Calculated properties

* Ca3 La2 O12 Sb2 Sr1 (space group P1, triclinic): PBEsol, on the structure from r2SCANh electronic part of the relative permittivity from the PBEsol functional 4.14
* In4 Pd2 Y1 (space group P4/mmm, tetragonal): r2SCAN shear modulus of elasticity 41 GPa, Young's modulus 107 GPa
* HgCd2S3 (space group Imm2): r2SCAN formation energy from the elements -0.60 eV per atom
* Hf2Ge (space group I4/mcm): r2SCAN, for the best-conducting or the mean polarisation (remark: above a zero of ε1 at 2.13 eV that is too damped to count) Epl of the lowest plasmon mode (best-conducting or average polarization) 17.31 eV
* Be2 Cu1 Ga1 S4 (space group I-42m, tetragonal): HSE06 computed bandgap energy 3.41 eV
* Co1 Ge2 Hf1 (space group P4/nmm, tetragonal): r2SCAN B0 130 GPa
* antifluorite lithium selenide: harmonic phonons in HSE06 (as a correction to r2SCAN's) average phonon frequency (HSE06) 251 cm⁻¹, E_ZPE from HSE06 phonons 46.6 meV atom⁻¹, lowest HSE06 phonon frequency among modes that double the primitive cell (negative if imaginary) 86.1 cm⁻¹, highest HSE06 phonon frequency 465 cm⁻¹
* Ba3 Dy1 Ir1 O9 Ru1 (space group P63mc, hexagonal): r2SCAN B0 129 GPa
* Zr3InC2 MAX phase: r2SCAN principal plasma energy ratio ħω_p,mid/ħω_p,max 1, α_sol (flat surface) 49 %, visible light transmittance of a film 200 nm thick 0.00 %, plasmonic figure of merit −ε′/ε″ at 555 nm 0.00, reflectivity at 555 nm 49 %, absolute reflectance anisotropy between polarizations at 555 nm 4 points
* ilmenite-type zinc metagermanate (space group R-3, rhombohedral): HSE06 computed bandgap energy 4.17 eV
* inverse spinel NFO (space group Imma, orthorhombic), temperature: 300, mass of: Ni, mass: 6.9: Boltzmann equation in r2SCAN+U, with Ni's mass set to 6.9 mean relative phonon linewidth at 300 K (BTE, r2SCAN+U, one element's mass changed) 1.17 %, off-diagonal fraction of the phonon thermal conductivity at 300 K in an r2SCAN+U BTE calculation with the mass of one atomic species changed 1.17 %, τ_4ph⁻¹/τ_tot⁻¹ of heat-carrying modes (300 K, BTE, r²SCAN+U, modified mass for one element) 3.4 %, phonon mean free path at 50% cumulative lattice thermal conductivity at 300 K (BTE, r2SCAN+U, one element's mass changed) 209.4 nm
* calcium polonide (CaPo) (space group Fm-3m, cubic): r2SCAN largest eigenvalue of κ_lat (r2SCAN, phonon BTE, T = 300 K) 8.05 W/m·K
* Sr2GaTaO6 (space group I4/m): HSE06 computed bandgap energy 5.69 eV
* (0 1 0) orthorhombic yttrium trifluoride surface (space group Pnma, orthorhombic): r2SCAN surface energy γ 0.65 J/m²
* (3 3 1) W-phase YMgZn2 surface: r2SCAN workfunction 3.81 eV
* La6 Se8 Tb1 (space group Fm-3m, cubic): r2SCAN room-temperature resistivity 35.3 micro-ohm cm